DFT results

## FeTiTaO6 (C2/m)
r2SCAN+U results
crystal density: 5.80 g cm⁻³

## LiMg4AlV4O10 (P-1)
r2SCAN+U results
crystal density: 4.36 g cm⁻³
energy relative to competing phases: 38 meV/atom

## PbHf2SnSe2S4 (P2_1/c)
r2SCAN+rVV10 results
crystal density: 6.58 g cm⁻³
energy relative to competing phases: 25 meV/atom
cohesive energy per atom: 5.05 eV per atom

## Sc2Nb2N5H (C2)
r²SCAN results
crystal density: 5.37 g cm⁻³
energy relative to competing phases: 107 meV/atom
cohesive energy per atom: 6.16 eV per atom
density of states at the Fermi level: 0.19 per eV per atom